a-As<sub>2</sub>Se<sub>3</sub>, one HF molecule, min.-energy site, 1 cell, d(center–nearest atom) = 3.04 Å in pristine glass, min. contact d(H···Se) = 2.23 Å by PBE0-D3(BJ) on r2SCAN+rVV10 geometries (remark: not checked against measurements; a learned potential made the glass) -> energy of solution from the gas phase (negative if energetically favourable) -0.45 eV
the aqueous cleavage of the Si-N bond of SiF3-NHSiH3 (a cluster model of silicon nitride) by HF, no further explicit waters, etchant at 1 mol/L, associative path by LC-ωPBE-D3(BJ)/SMD//B3LYP-D4 (remark: this method missed its lab check; the change with temperature is unreliable; ωB97M-V's Si-N barriers are far below those from measured etch rates) -> base-10 logarithm of the per-bond Eyring rate in s⁻¹ at 80 °C and an etchant concentration of 1 mol L⁻¹ 0.0
gas-phase dissociative ionization e⁻ + InMe2(NEtMe) → InMe2 + NEtMe⁺ (rearranged) + 2 e⁻ by CCSD(T)//ωB97X-D3(BJ) (remark: not checked against measurements) -> 0 K thermochemical threshold energy 8.02 eV
amorphous indium-gallium oxide (1:5 In:Ga), O atom (bonded to 1 In and 2 Ga; 3.41 Å from the defect) at interstitial H (charge +1; as a hydroxyl; nearest metals Ga at 2.3 Å, Ga at 2.5 Å, Ga at 2.6 Å, Ga at 3.0 Å and Ga at 3.2 Å) by LAK on r2SCAN geometries (remark: such values missed their lab check; a learned potential made the glass) -> NQCC C_Q for ¹⁷O 3.85 MHz
monoclinic ZrO<sub>2</sub>(-111) hydroxylated to 4.5 bridged OH groups/nm², O atom (bonded to C, and to Zr of the surface) of intact adsorbed tricarbonyl(1,3-cyclohexadiene)ruthenium, coverage = 0.75/nm2 by r2SCAN ΔSCF on r2SCAN+rVV10 geometries (remark: not checked against measurements) -> core-level O 1s binding-energy shift (relative to O bonded to C in gaseous Ru(chd)(CO)3) -0.50 eV, initial-state part of the O 1s shift (relative to O bonded to C in gaseous Ru(chd)(CO)3) 0.56 eV, final-state (screening) part of the O 1s shift (relative to O bonded to C in gaseous Ru(chd)(CO)3) -1.06 eV
clean bixbyite Y<sub>2</sub>O<sub>3</sub>(111), reaction YCl3(CH3CN)* + CH3CN(g) → YCl3(CH3CN)2* at a top Y atom (originally bonded to 5 O), 1.94 nm² supercell by HSE06-D3(BJ)//r2SCAN+rVV10 (remark: not checked against measurements; a state may be metastable) -> reaction energy of the ligand's uptake -0.43 eV
bare Rh(111), ordered monolayer of the phosphonic acid C11H23O3P (R-PO(OH)2 → RPO3H* + ½ H2, R = undec-10-enyl), 4.6 molecules per nm², 2 per cell by rev-vdW-DF2 -> number of gauche dihedrals in the tail chains 0 per cell, number of adsorbate–surface bonds averaged over the molecules 2 per molecule, average length of the bonds between the molecule's oxygen and surface rhodium 2.12 angstrom
half a monolayer of O in threefold-hollow sites on W(110), 2×1, band of the antisymmetric N-C stretch of CH3 bonded to N (mixed with the rock of CH3 bonded to N; one mode per cell) at the reacting site after the step SiMe3(NMe2) → SiMe3* + NMe2*, 1.1 nm² surface cell by DFT-PBEsol (remark: such values missed their lab check in r2SCAN+rVV10; the product may have lower forms) -> harmonic wavenumber 996 cm-1
hydroxylated anatase TiO2(001), with 4.7 terminal OH per nm², surface Ti atom (bonded to 6 O; 1.4 Å below the adsorbate-free surface's top heavy atom) beside intact adsorbed HfI4, coverage 0.78 per nm² by PBEsol ΔSCF on r2SCAN+rVV10 geometries (remark: its lab check passed, but had no case like this; the real surface's full reconstruction is left out; less sure, as electrons probably drifted into a level that the hole pulls down; less sure for a transition metal in a compound) -> Ti 2p3/2 chemical shift referenced to the substrate's own Ti 2p3/2 line -0.52 eV
AlN, Al vacancy adjacent to a Hf atom occupying an Al lattice site (V<sub>Al</sub>–Hf<sub>Al</sub>), charge 0, spin 1, about Cs symmetry, nucleus: N with 4 Al at 1.89 to 1.90 Å, 2.89 Å from the atom with the most spin, mean of 2 alike by r2SCAN on HSE06 geometries -> ¹⁴N nuclear quadrupole coupling constant -0.07 MHz, ∫(ρ↑ − ρ↓) dV over the atom's Voronoi cell 0.036 electrons
substitutional N on the O site near the interface of Al<sub>2</sub>O<sub>3</sub> on Al<sub>0.25</sub>Ga<sub>0.75</sub>N(0001), a-Al<sub>2</sub>O<sub>3</sub> on Ga-face Al<sub>0.25</sub>Ga<sub>0.75</sub>N(0001), interface 1, 1.0 Å into the a-Al<sub>2</sub>O<sub>3</sub>, 2 Al + 1 Ga neighbours by DFT-HSE06 (remark: one site in one model; this method missed its lab check) -> E<sub>t</sub> − E<sub>v</sub> (0/-1), Al<sub>0.25</sub>Ga<sub>0.75</sub>N 2.42 eV, trap depth below the Al<sub>0.25</sub>Ga<sub>0.75</sub>N conduction band edge, 0/-1 transition 1.30 eV, (0/-1) charge transition level above the a-Al<sub>2</sub>O<sub>3</sub> VBM 2.73 eV, E<sub>C</sub> − E<sub>t</sub> (0/-1, a-Al<sub>2</sub>O<sub>3</sub>) 2.71 eV
amorphous InGaZnO<sub>4</sub> cooled from the melt at 3 K/ps, Ga atom (bonded to 4 O; 1.95 Å from the defect) at an O vacancy with one H 4.4 Å away (charge +1; as H on metal; the missing O was bonded to 2 Ga and 1 Zn; the metals nearest to the vacant site are Ga at 1.8 Å, Ga at 2.0 Å, Zn at 2.7 Å, Zn at 2.9 Å and Zn at 3.2 Å) by DFT-r2SCAN (remark: such values missed their lab check; a learned potential made the glass) -> ⁷¹Ga quadrupolar coupling constant C_Q 17.5 MHz, quadrupole asymmetry parameter η 0.42
GaN(10-10) passivated with one NH<sub>2</sub> group on every outermost Ga and one H atom on every outermost N, band of the N-H stretch of weakly hydrogen-bonded NH bonded to three Ga (one mode per cell) at the reacting site before the step N-H* + SiMe3(NMe2) → N-SiMe3* + HNMe2, 1.0 nm² surface cell by DFT-PBEsol (remark: not checked against measurements; rough, from few k-points) -> infrared intensity per cell, sum of the two in-plane polarizations 240 km/mol
a-Ru<sub>24</sub>Ta<sub>36</sub>N<sub>40</sub>, from a melt-quench simulation by DFT-PBEsol (remark: not fully relaxed; a learned potential made the glass) -> gravimetric density 12.3 g/cm^3
CH<sub>3</sub>CH<sub>2</sub>I(ad) → CH<sub>3</sub>CHI(ad) + H(ad) on Cp/Ir(111) (Cp precoverage 1.9 × 10¹⁴ cm⁻²), supercell area of 1.61 nm² by r2SCAN+rVV10//rev-vdW-DF2 (remark: the same calculation in rev-vdW-DF2 missed its lab check on clean surfaces' barriers; the layer has a lower arrangement that the search missed; any barrier to entering the layer is left out; further bonds break past the saddle) -> E<sub>TS</sub> − E(gas-phase reactant) -0.16 eV
OH-terminated amorphous HfO<sub>2</sub> (6.7 OH nm⁻²), I atom (bonded to Hf of the surface; accepting an H bond from O) of reacted SiI4 (split into I3Si (on O) and I (on Hf)), coverage = 0.84/nm2 by PBEsol ΔSCF on r2SCAN+rVV10 geometries (remark: its lab check passed, but had no case like this; one small patch, and a learned potential made the glass; other products may be lower) -> E<sub>B</sub>(I 3d5/2) (adsorbate-free surface E<sub>vac</sub> = 0, calibrated to one experimental line) 622.93 eV